1. tetragonal Bi2Ge4Nb3Sb2Ta [I4mm, No. 107]: PBE density of states within about 0.4 eV of the Fermi energy 0.301 states/eV per atom
2. monoclinic Al4Be5Fe2 [C2/m, No. 12], +2.4% biaxial strain in the (001) plane, other dimensions held: PBEsol density of states within about 0.4 eV of the Fermi energy 0.390 states/eV per atom